Simulation summary

| crystal | space group | system | functional | remark | result | observed |
|---|---|---|---|---|---|---|
| monoclinic tantalum pentoxide (Ta2O5) | C2/m | under biaxial strain of -2% in the (100) plane | r2SCAN meta-GGA | - | min. optical phonon freq. at Γ (imag. as negative) 62.69 cm-1; mean clamped-ion dielectric constant 3.591; long-wavelength index of refraction (isotropic average) 1.895 | unstrained Ta2O5 (phase not stated): electronic permittivity 4.8, refractive index 2.24 (single crystal, at 514.5 nm) |
| tetragonal Cu4TiTe4 | I-42m | at a pressure of 2 GPa | r2SCAN meta-GGA | without LO-TO splitting | ω_max(Γ) 289 cm-1 | - |
| monoclinic GaAl2BSb4 | Pm | - | PET-OMAD-S (machine-learned potential) | - | Debye temperature derived from elastic moduli 281.4 K | - |
| SrAuAg | P-6m2 | - | DFT (PBEsol) | - | volume per atom 25.0 Å3/atom | - |
| rhombohedral SrAg2PbCl6 | R-3 | at a pressure of 3 GPa | DFT (PBEsol) | - | volume per atom 25.2 Å3/atom | - |
| trigonal InAl5As3P3 | P3m1 | - | r2SCAN meta-GGA | - | min. optical phonon freq. at Γ (imag. as negative) 40.69 cm-1 | - |
| rhombohedral CaSnS3 | R-3c | - | HSE06 hybrid DFT | - | calculated minimum direct band gap 1.121 eV | CaSnS3 (orthorhombic, Pnma): band gap 1.72 eV (film) |
| monoclinic PtAg2Cu3 | P2/m | - | optB86b-vdW | - | D(E) averaged from about 0.2 eV below to about 0.2 eV above E_F 0.319 states/eV per atom | - |